DFT results

We ran r²SCAN+rVV10 on cubic MgAg(100) on tetragonal Ti₄O₅(001) and found that its work of separation W_sep is 1.21 J m⁻², its shortest film–substrate distance is 2.56 angstrom and its contact potential is 2.17 eV.
We ran r²SCAN+rVV10 on trigonal ZrTe₂(0001) on tetragonal PbTiO₃(100) (remark: this method failed a lab check: work of separation) and found that its work of separation W_sep is 0.379 J m⁻².
We ran r²SCAN with HSE06 band edges on Bi deposited on amorphous ZrO₂ (remark: a learned potential made the glass; doubtful) and found that its Schottky barrier Φp is 3.56 eV.
We ran r²SCAN+rVV10 on cubic Cu(100) on cubic CoS₂(100) and found that its work of separation W_sep is 1.60 J m⁻², its shortest film–substrate distance is 2.28 angstrom and its contact potential is -0.182 eV.
We ran r²SCAN+rVV10 on Fm-3m Ag(111) on C2/m HgCdO2(11-1) (remark: this method failed a lab check: work of separation) and found that its work of separation W_sep is 1.06 J m⁻².
When an AlOCl/PtSe₂ van der Waals heterostructure is calculated with HSE06 with r²SCAN's spin-orbit shift, the theoretical band gap of PtSe₂ is 1.74 eV and the theoretical band gap of AlOCl is 7.51 eV.
When the (101̄) face of europium osmium silicide EuOsSi₂ (P2₁/m, No. 11) is calculated with DFT (r2SCAN), the work function is 2.84 eV.
We ran DFT (r2SCAN) on Na₃Sn intermetallic (I4/mmm, No. 139) and found that its enthalpy of formation is -0.19 eV atom⁻¹.